Calculated properties

Compound & Case & Method & Remark & System potential energy measured from that of the unperturbed target and the free projectile [eV] \\
\hline
two-dimensional WS$_{2}$ monolayer & one impact of a neutral 25 eV Ar atom, incident along the normal, aimed at a point 0.1 Å from the middle of the widest gap between the top atoms, on a line that passes 1.73 Å from S at the top and 1.87 Å from S at the top, slab at 0 K, at the moment of the greatest force on the projectile & RPBE on r2SCAN geometries & not checked against measurements; one trajectory, not a mean & 11.69 \\
β-Si$_{3}$N$_{4}$(0001) (clean, reconstructed surface) & one impact of a neutral 25 eV Ar atom, incident along the normal, aimed at a point 0.1 Å from the middle of the widest gap between the top atoms, on a line that passes 0.24 Å from N 1.7 Å below the top and 1.54 Å from Si 1.9 Å below the top, slab at 0 K, at the moment of the greatest force on the projectile & r2SCAN+rVV10 on r2SCAN geometries & not checked against measurements; one trajectory, not a mean & 10.00 \\
($\bar{1}$11)-oriented hydroxylated monoclinic HfO$_{2}$ with 2.3 terminal OH per nm² and 2.3 bridging OH per nm² & one impact of a neutral 25 eV Ar atom, incident along the normal, on a line that passes 0.89 Å from O 1.8 Å below the top and 1.97 Å from O 1.3 Å below the top, slab at 0 K, at the moment of the greatest force on the projectile & r2SCAN+rVV10 on r2SCAN geometries & not checked against measurements; one trajectory, not a mean & 12.97 \\
pristine molybdenum (110) surface & one impact of a neutral 5 eV Cl atom, incident along the normal, on a line that passes 0.87 Å from Mo at the top and 0.84 Å from Mo 2.1 Å below the top, slab at 0 K, at the moment of the greatest force on the projectile & PBEsol on r2SCAN geometries & not checked against measurements; one trajectory, not a mean & 0.86 \\